First-principles data

Within r²SCAN, Ba3NF3 [P21/m] is found to have a mean net atomic charge of Ba from Bader analysis of 1.50 e, a mean net atomic charge of N from Bader analysis of -1.87 e and a mean net atomic charge of F from Bader analysis of -0.87 e.
Within r2SCAN+U+rVV10, TiLiRb2Cl6 [C2/m] is found to have a mean net atomic charge of Rb from Bader analysis of 0.89 e, a mean net atomic charge of Li from Bader analysis of 0.90 e, a mean net atomic charge of Ti from Bader analysis of 1.91 e and a mean net atomic charge of Cl from Bader analysis of -0.76 e.
Au2Pd3Ca [P6/mmm] was studied in r²SCAN, where its mean net atomic charge of Ca from Bader analysis equals 1.52 e, its mean net atomic charge of Pd from Bader analysis equals -0.21 e and its mean net atomic charge of Au from Bader analysis equals -0.45 e.
Within r2SCAN+rVV10, EuSb2F12 [C2] is found to have a mean net atomic charge of Eu from Bader analysis of 1.83 e, a mean net atomic charge of Sb from Bader analysis of 3.36 e and a mean net atomic charge of F from Bader analysis of -0.71 e.
Within r2SCAN+rVV10, Ce2PbAt2 [P-3m1] is found to have a mean net atomic charge of Ce from Bader analysis of 1.55 e, a mean net atomic charge of Pb from Bader analysis of -1.78 e and a mean net atomic charge of At from Bader analysis of -0.66 e.
PdNiSrAs2 [P4/nmm] was studied in r²SCAN, where its mean net atomic charge of Sr from Bader analysis equals 1.41 e, its mean net atomic charge of Ni from Bader analysis equals -0.02 e, its mean net atomic charge of Pd from Bader analysis equals -0.46 e and its mean net atomic charge of As from Bader analysis equals -0.46 e.
Within r²SCAN, Cr4Se3S3 [R3] is found to have a mean net atomic charge of Cr from Bader analysis of 1.33 e, a mean net atomic charge of Se from Bader analysis of -0.80 e and a mean net atomic charge of S from Bader analysis of -0.97 e.
Within r²SCAN, TiAuZnAl [Pmmm] is found to have a mean net atomic charge of Ti from Bader analysis of 1.26 e, a mean net atomic charge of Au from Bader analysis of -1.83 e, a mean net atomic charge of Zn from Bader analysis of -0.22 e and a mean net atomic charge of Al from Bader analysis of 0.79 e.